Simulation summary

## monoclinic HfO₂ (P2₁/c), Br_{O}, on the O site with 3 Hf neighbours at a mean 2.08 Å, net spin 1 μB at charge +2 and 0 μB at charge +1
HSE06 hybrid DFT results
remark: it has rearranged away from the named sites; one charge is never the lowest (negative U); such barriers missed their lab check, and real ones can be far lower
classical barrier to electron trapping by the defect in charge state +2, from configuration-coordinate curves: 2.14 eV

## diamond cubic Si (Fd-3m), Au_{Si}-Fᵢ pair, net spin 1 μB at charge +1 and 2 μB at charge 0
DD-r²SCAN results
remark: it has rearranged away from the named sites; the spin is unsure; from an extrapolated curve; such barriers missed their lab check, and real ones can be far lower
height of the crossing point above the initial-state minimum in the configuration coordinate diagram, hole capture at q = 0: 0.13 eV